* MnGaSi [P4/mmm]: r²SCAN (remark: the magnetic order is undecided) largest atomic moment 3.53 μB, magnetisation 0.24 T, size of the spin polarisation at Fermi level 9 %, lead of parallel spins over the best other order 0.0 meV per magnetic atom
* monoclinic Lu2NiCrO6 [#14]: r2SCAN+U largest atomic moment 1.67 μB, magnetisation 0.00 T, lead of parallel spins over the best other order -13 meV per magnetic atom
* MnZr3N5 [P21/c]: r²SCAN (remark: the magnetic order is undecided) largest atomic moment 3.32 μB, magnetisation 0.00 T, size of the spin polarisation at Fermi level 0.00 %, lead of parallel spins over the best other order -3 meV per magnetic atom
* monoclinic MnZn2Ga2P4 [#8]: r2SCAN+rVV10 largest atomic moment 3.98 μB, magnetisation 0.00 T, lead of parallel spins over the best other order -143 meV per magnetic atom
* orthorhombic MnNiSi: r²SCAN largest atomic moment 3.17 μB, magnetisation 0.99 T, size of the spin polarisation at Fermi level 13 %, lead of parallel spins over the best other order 53 meV per magnetic atom; vs measured: saturation moment per atom 0.773 μB (300 K, at 20 kOe)
* triclinic MnCu4C2S2 [#2]: r2SCAN+rVV10 largest atomic moment 4.14 μB, magnetisation 0.00 T, size of the spin polarisation at Fermi level 0.00 %, lead of parallel spins over the best other order -111 meV per magnetic atom
* triclinic Au2RuMoO6 [#2]: r2SCAN+U largest atomic moment 1.35 μB, magnetisation 0.00 T, size of the spin polarisation at Fermi level 3 %, lead of parallel spins over the best other order -170 meV per magnetic atom
* monoclinic Y4CoSi2 [#8]: r²SCAN (remark: the magnetic order is undecided) largest atomic moment 1.49 μB, magnetisation 0.00 T, size of the spin polarisation at Fermi level 0.00 %, lead of parallel spins over the best other order -1.4 meV per magnetic atom
* monoclinic SrCo2GeO6 [#14]: r2SCAN+U largest atomic moment 2.87 μB, magnetisation 0.00 T, lead of parallel spins over the best other order -213 meV per magnetic atom
* BaZrNbSe5 [P1]: r²SCAN largest atomic moment 0.54 μB, magnetisation 0.00 T, size of the spin polarisation at Fermi level 0.00 %, lead of parallel spins over the best other order -6 meV per magnetic atom
* Ba2AgO3 [Immm]: r²SCAN largest atomic moment 0.13 μB, magnetisation 0.00 T, lead of parallel spins over the best other order -8 meV per magnetic atom
* Y2Ge [Pmma]: r²SCAN (remark: the magnetic order is undecided) largest atomic moment 0.24 μB, magnetisation 0.01 T, size of the spin polarisation at Fermi level 16 %, lead of parallel spins over the best other order 2 meV per magnetic atom
* orthorhombic NiV2O4 [#74]: r2SCAN+U largest atomic moment 1.62 μB, magnetisation 0.32 T, lead of parallel spins over the best other order -59 meV per magnetic atom
* cubic HfMn [#221]: r²SCAN largest atomic moment 3.29 μB, magnetisation 0.78 T, size of the spin polarisation at Fermi level 59 %, lead of parallel spins over the best other order 4 meV per magnetic atom
* orthorhombic Mg2CrBi [#51]: r2SCAN+rVV10 largest atomic moment 3.15 μB, magnetisation 0.00 T, size of the spin polarisation at Fermi level 0.00 %
* orthorhombic MnTiVO4 [#74]: r2SCAN+U (remark: the magnetic order is undecided) largest atomic moment 4.01 μB, magnetisation 0.30 T, size of the spin polarisation at Fermi level 100 %, lead of parallel spins over the best other order -30 meV per magnetic atom
* NiPd [R-3m]: r²SCAN largest atomic moment 1.04 μB, magnetisation 0.52 T, size of the spin polarisation at Fermi level 45 %
* YFe3Si2 [P63/mmc]: r²SCAN largest atomic moment 2.77 μB, magnetisation 0.76 T, size of the spin polarisation at Fermi level 4 %, lead of parallel spins over the best other order 10 meV per magnetic atom
* monoclinic Cr2Co3H6 [#12]: r²SCAN largest atomic moment 2.04 μB, magnetisation 0.00 T, size of the spin polarisation at Fermi level 0.00 %, lead of parallel spins over the best other order -51 meV per magnetic atom
* orthorhombic PmUSn3 [#59]: r²SCAN (remark: 4f moments left out) largest atomic moment 2.56 μB, magnetisation 0.00 T, size of the spin polarisation at Fermi level 0.00 %
* monoclinic Cu4CrTiO6 [#8]: r2SCAN+U (remark: the magnetic order is undecided) largest atomic moment 2.39 μB, magnetisation 0.17 T, lead of parallel spins over the best other order -33 meV per magnetic atom
* tetragonal Ti6VTc3O20 [#109]: r2SCAN+U largest atomic moment 1.60 μB, lead of parallel spins over the best other order -51 meV per magnetic atom
* cubic CuCrO3 [#204]: r2SCAN+U (remark: the magnetic order is undecided) largest atomic moment 2.03 μB, magnetisation 0.00 T, size of the spin polarisation at Fermi level 0.00 %
* Ta6Co6Al [R-3m]: r²SCAN (remark: the magnetic order is undecided) largest atomic moment 0.77 μB, magnetisation 0.00 T, size of the spin polarisation at Fermi level 0.00 %, lead of parallel spins over the best other order -2 meV per magnetic atom
* monoclinic Ga2V4S7 [#12]: r²SCAN largest atomic moment 2.32 μB, magnetisation 0.00 T, lead of parallel spins over the best other order -233 meV per magnetic atom
* tetragonal FePd2Cd [#123]: r²SCAN largest atomic moment 3.40 μB, magnetisation 0.00 T, size of the spin polarisation at Fermi level 0.00 %, lead of parallel spins over the best other order -46 meV per magnetic atom
* rhombohedral Y2Ti2Si3 [#166]: r²SCAN largest atomic moment 0.91 μB, magnetisation 0.21 T, size of the spin polarisation at Fermi level 3 %, lead of parallel spins over the best other order 12 meV per magnetic atom
* monoclinic Mn20Al3C6 [#5]: r²SCAN largest atomic moment 3.09 μB, magnetisation 0.00 T, size of the spin polarisation at Fermi level 0.00 %, lead of parallel spins over the best other order -77 meV per magnetic atom
* Sr3PtC2 [R-3m]: r²SCAN largest atomic moment 0.27 μB, magnetisation 0.00 T
* orthorhombic NaCoC [#64]: r²SCAN largest atomic moment 0.56 μB, magnetisation 0.00 T, size of the spin polarisation at Fermi level 0.00 %, lead of parallel spins over the best other order -21 meV per magnetic atom
* monoclinic Y2RuO5 [#15]: r²SCAN largest atomic moment 1.08 μB, magnetisation 0.00 T, lead of parallel spins over the best other order -27 meV per magnetic atom
* monoclinic BiRuTaO7 [#4]: r2SCAN+rVV10 largest atomic moment 1.38 μB, magnetisation 0.00 T, lead of parallel spins over the best other order -70 meV per magnetic atom